With RPBE//rev-vdW-DF2, we obtain for dissociation of adsorbed Mo(cyclo[CCHCHCHCHCH])(C6H6) into Mo(C6H6)* and cyclo[CCHCHCHCHCH]* on Mo(111) a forward barrier Ea,fwd, referenced to the adsorbed reactant of 0.38 eV.

With r2SCAN+rVV10//rev-vdW-DF2, we obtain for Ti(NH3)I4(a) → Ti(NH3)I3(a) + I(a) on TiN(100)-N/Ti (remark: the same calculation in rev-vdW-DF2 missed its lab check) a forward barrier Ea,fwd, referenced to the adsorbed reactant of 0.50 eV.

Calculations on the reaction SiFI3* → SiFI2* + I* on Si-terminated tetragonal WSi2(112) with rev-vdW-DF2 (remark: this method missed its lab check; the saddle is mainly another motion than the bond's breaking) yield a forward barrier Ea,fwd, referenced to the adsorbed reactant of 0.25 eV and a TS energy vs. gas-phase reactant of -0.51 eV.

With rev-vdW-DF2, we obtain for the reaction AlH(CH2CHCH2)* → Al(CH2CHCH2)* + H* on Al/Rh-terminated RhAl(110) (remark: this method missed its lab check) a forward barrier Ea,fwd, referenced to the adsorbed reactant of 0.03 eV.

Calculations on the reaction SiH3SiH2* → SiH3* + SiH2* on Si-terminated PtSi(011) (axes b < a < c) with rev-vdW-DF2 (remark: this method missed its lab check) yield a forward barrier Ea,fwd, referenced to the adsorbed reactant of 0.71 eV.

With r2SCAN+rVV10//rev-vdW-DF2, we obtain for the Al–I scission step Al(C5H7O2)I* → Al(C5H7O2)* + I* (C5H7O2 = acetylacetonate) on Al/Ir-terminated IrAl(110) (acac: acetylacetonate) (remark: the same calculation in rev-vdW-DF2 missed its lab check; DFT didn't follow the whole path) a forward barrier Ea,fwd, referenced to the adsorbed reactant of 0.16 eV.

Calculations on the reaction Al(Me-amd)(C2H5)2* → Al(Me-amd)(C2H5)* + C2H5* on Al-terminated θ-CuAl2(001) (Me-amd: N,N'-dimethylacetamidinate) with rev-vdW-DF2 (remark: this method missed its lab check; the saddle has no imaginary mode on a rigid slab) yield a forward barrier Ea,fwd, referenced to the adsorbed reactant of 0.54 eV and a TS energy vs. gas-phase reactant of -1.25 eV.

Calculations on CH2CHCHO(ads) → CHCHCHO(ads) + H(ads) on the Cu(111) surface with RPBE//rev-vdW-DF2 (remark: the reactant is unbound in this method, so this means little) yield a forward barrier Ea,fwd, referenced to the adsorbed reactant of 1.16 eV.